DFT results

[PBEsol] tetragonal cesium lead iodide (CsPbI3) [P4/mbm], -1.5% (001) biaxial strain: a-axis lattice constant = 8.462 Å, lattice parameter c = 6.412 Å, D_calc = 5.215 g/cm³, mean nearest-neighbour distance = 3.281 Å, distance from lead to the closest atom in its first coordination shell = 3.123 Å, largest Pb–ligand distance in the first coordination shell = 3.206 Å; vs measured: unstrained CsPbI3 (β, tetragonal perovskite, P4/mbm): a = 8.827, c = 6.299 Å (high-temperature phase)
[r2SCAN] hexagonal tantalum chromium nitride (TaCrN2) [P-6m2], under 6 GPa: a-axis lattice constant = 2.849 Å, lattice parameter c = 5.405 Å, D_calc = 11.40 g/cm³, mean nearest-neighbour distance = 2.104 Å, mean distance d_avg of the 6 nearest atoms from the Cr site = 2.079 Å
[PBE+U] monoclinic strontium iron vanadium fluoride (SrFeVF10) [Pc]: a-axis lattice constant = 5.775 Å, lattice parameter b = 10.60 Å, lattice parameter c = 7.677 Å, interaxial angle β in the conventional cell = 109.8 degrees
[PBE+U] triclinic iron cobalt zinc oxide (Fe2CoZn7O10) [P1]: a-axis lattice constant = 3.299 Å, lattice parameter b = 3.300 Å, lattice parameter c = 26.61 Å
[PBEsol] hexagonal tungsten molybdenum carbide (WMo2C3) [P-6m2], under 3 GPa: a-axis lattice constant = 2.885 Å, lattice parameter c = 8.424 Å, D_calc = 11.26 g/cm³, mean nearest-neighbour distance = 2.178 Å, distance from tungsten to the closest atom in its first coordination shell = 2.182 Å, largest W–ligand distance in the first coordination shell = 2.182 Å
[PBEsol] trigonal Ir-Tl-Pb compound Ir2TlPb2 [P-3m1], +2.4% uniaxial strain parallel to [0001]: a-axis lattice constant = 4.651 Å, lattice parameter c = 5.719 Å, D_calc = 15.55 g/cm³, mean nearest-neighbour distance = 2.842 Å, distance from lead to the closest atom in its first coordination shell = 2.846 Å, largest Pb–ligand distance in the first coordination shell = 3.320 Å
[PBE] tetragonal ordered HgS0.5Se0.5 [P-4m2]: a-axis lattice constant = 4.338 Å, lattice parameter c = 6.144 Å, D_calc = 7.357 g/cm³, mean nearest-neighbour distance = 2.638 Å
[PBEsol] trigonal ordered Ga0.5Al0.5N [P3m1], -1% uniaxial strain parallel to [0001]: a-axis lattice constant = 3.153 Å, lattice parameter c = 15.12 Å, D_calc = 4.771 g/cm³, mean nearest-neighbour distance = 1.905 Å, distance from nitrogen to the closest atom in its first coordination shell = 1.889 Å, largest N–ligand distance in the first coordination shell = 1.954 Å
[r2SCAN] TiCoNi2Al2 [Amm2], at 12 GPa: a-axis lattice constant = 3.992 Å, lattice parameter b = 3.982 Å, lattice parameter c = 8.752 Å, D_calc = 6.639 g/cm³, mean nearest-neighbour distance = 2.378 Å, distance from nickel to the closest atom in its first coordination shell = 2.353 Å
[LDA] KRbSn2O3 [R-3m], +1.6% biaxial strain in the (0001) plane: a-axis lattice constant = 6.043 Å, lattice parameter c = 14.21 Å, D_calc = 4.545 g/cm³, mean nearest-neighbour distance = 2.310 Å, distance from potassium to the closest atom in its first coordination shell = 3.022 Å, largest K–ligand distance in the first coordination shell = 3.022 Å
[PBEsol] trigonal ordered Ga0.75Al0.25N [P3m1], +2% (0001) biaxial strain: a-axis lattice constant = 3.228 Å, lattice parameter c = 10.18 Å, D_calc = 5.282 g/cm³, mean nearest-neighbour distance = 1.944 Å, distance from gallium to the closest atom in its first coordination shell = 1.961 Å, largest Ga–ligand distance in the first coordination shell = 1.964 Å
[PBEsol] trigonal Co-Ag-Cu-Sn compound CoAg3Cu2Sn6 [P-3m1], +3% uniaxial strain parallel to [11-20]: a-axis lattice constant = 4.127 Å, lattice parameter c = 15.93 Å, D_calc = 8.437 g/cm³, mean nearest-neighbour distance = 2.633 Å, distance from copper to the closest atom in its first coordination shell = 2.429 Å, largest Cu–ligand distance in the first coordination shell = 2.763 Å
[PBEsol] trigonal cobalt nickel silicide (Co2NiSi6) [P-3m1], -1.2% (0001) biaxial strain: a-axis lattice constant = 3.728 Å, lattice parameter c = 9.277 Å, D_calc = 5.133 g/cm³, mean nearest-neighbour distance = 2.278 Å, distance from nickel to the closest atom in its first coordination shell = 2.301 Å, largest Ni–ligand distance in the first coordination shell = 2.359 Å
[PBE] InC6 [P6/mmm]: a-axis lattice constant = 4.267 Å, lattice parameter c = 7.130 Å, D_calc = 2.761 g/cm³, mean nearest-neighbour distance = 1.767 Å
[PBE] Ag, under 7.5 GPa: a-axis lattice constant = 4.053 Å, D_calc = 10.76 g/cm³, mean nearest-neighbour distance = 2.866 Å, distance from silver to the closest atom in its first coordination shell = 2.866 Å, largest Ag–ligand distance in the first coordination shell = 2.866 Å, volumetric change = -6.639 %; vs measured: Ag (cubic close-packed, Fm-3m) at ambient pressure: density = 10.5 g/cm³; Ag (fcc, Fm-3m) at ambient pressure: a = 4.09 Å
[PBEsol] Ba2TiSnO6 [Fm-3m], at 6 GPa: a-axis lattice constant = 8.013 Å, D_calc = 6.935 g/cm³, mean nearest-neighbour distance = 2.141 Å